First-principles data

When the 24 Ga atoms in a-InGaZnO4 obtained at a quenching rate of 3 K ps⁻¹ (pristine, quenched model 8) is calculated with DFT-r2SCAN (remark: not checked against measurements; a learned potential made the glass), the average initial-state Ga 1s binding energy shift of the 16 atoms coordinated by 4 O, relative to the average over all Ga atoms is -0.02 eV and the average initial-state Ga 1s binding energy shift of the 7 atoms coordinated by 5 O, relative to the average over all Ga atoms is 0.02 eV.
We ran DFT-r2SCAN on the 60 Ga atoms in amorphous In-Ga-O with In:Ga = 1:5 (pristine, quenched model 2) (remark: not checked against measurements; a learned potential made the glass) and found that its average initial-state Ga 1s binding energy shift of the 34 atoms coordinated by 4 O, relative to the average over all Ga atoms is 0.05 eV, its average initial-state Ga 1s binding energy shift of the 20 atoms coordinated by 5 O, relative to the average over all Ga atoms is -0.04 eV and its average initial-state Ga 1s binding energy shift of the 6 atoms coordinated by 6 O, relative to the average over all Ga atoms is -0.12 eV.
We ran DFT-r2SCAN on the 18 Ga atoms in amorphous InGaZnO_x (In/Ga/Zn molar ratio 1/1/2) (pristine, quenched model 5) (remark: not checked against measurements; a learned potential made the glass) and found that its average initial-state Ga 1s binding energy shift of the 17 atoms coordinated by 4 O, relative to the average over all Ga atoms is -0.02 eV.
We ran DFT-r2SCAN on the 36 Ga atoms in amorphous In-Ga-O with In:Ga = 1:1 (pristine, quenched model 1) (remark: not checked against measurements; a learned potential made the glass) and found that its average initial-state Ga 1s binding energy shift of the 21 atoms coordinated by 4 O, relative to the average over all Ga atoms is 0.05 eV and its average initial-state Ga 1s binding energy shift of the 13 atoms coordinated by 5 O, relative to the average over all Ga atoms is -0.05 eV.
When the 14 Ga atoms in amorphous InGaZnO_x (In/Ga/Zn molar ratio 3/1/1) (pristine, quenched model 2) is calculated with DFT-r2SCAN (remark: not checked against measurements; a learned potential made the glass), the average initial-state Ga 1s binding energy shift of the 7 atoms coordinated by 4 O, relative to the average over all Ga atoms is 0.03 eV and the average initial-state Ga 1s binding energy shift of the 7 atoms coordinated by 5 O, relative to the average over all Ga atoms is -0.03 eV.